orthorhombic CsDyMnS3 (Cmcm); r²SCAN+rVV10 shifted to the HSE06 gap; real part of the refractive index for E ∥ a at 589 nm: 2.32; RI at 589 nm (along b): 2.13; real part of the refractive index for E ∥ c at 589 nm: 2.35
trigonal Mg3As2; r²SCAN shifted to the HSE06 gap; refractive index for 589 nm light polarised normal to the c axis: 3.39; real part of the refractive index for E ∥ c at 589 nm: 3.63
Cs3HgMn2Cl9 (R-3m); r²SCAN+U+rVV10 shifted to the HSE06 gap; refractive index for 589 nm light polarised normal to the c axis: 1.81; real part of the refractive index for E ∥ c at 589 nm: 1.84
Li4GaIrO6 (C2); r²SCAN shifted to the HSE06 gap; RI at 589 nm (along b): 0.18; real part of the refractive index for E ∥ a at 589 nm: 0.46; RI (λ = 589 nm, ⊥ ab plane): 2.57
Fr2NaAs (P63/mmc); r²SCAN shifted to the HSE06 gap+SOC; refractive index for 589 nm light polarised normal to the c axis: 2.63; real part of the refractive index for E ∥ c at 589 nm: 3.19
tetragonal Fr4NpF10 (I4/m); r²SCAN shifted to the HSE06 gap; refractive index for 589 nm light polarised normal to the c axis: 1.50; real part of the refractive index for E ∥ c at 589 nm: 1.37
BaGeO3 (C2/c); r²SCAN shifted to the HSE06 gap; refractive index at 589 nm at 4° to the c axis: 1.77; RI at 589 nm (along b): 1.80; RI at 589 nm (almost normal to the bc plane): 1.80; vs expt.: BaGeO3 (hexagonal): refractive index = 1.726 (at 589 nm, greatest principal value)
orthorhombic CuAlHfS4 (Imma); r²SCAN shifted to the HSE06 gap; real part of the refractive index for E ∥ a at 589 nm: 3.07; RI at 589 nm (along b): 3.12; real part of the refractive index for E ∥ c at 589 nm: 3.02